First-principles data

hybrid DFT (HSE06) gives Sn substituting for W adjacent to V_Se in free-standing monolayer 2H-WSe2 (remark: such values missed their lab check) a (1+/0) thermodynamic transition level above the valence band edge of 0.13 eV, a donor ionization energy (1+/0) of 1.94 eV, a CTL (+1/0) w.r.t. vacuum of -5.34 eV, an acceptor ionization energy (0/1-) of 1.00 eV, a (0/1-) thermodynamic transition level below the conduction band edge of 1.07 eV and a CTL (0/-1) w.r.t. vacuum of -4.47 eV.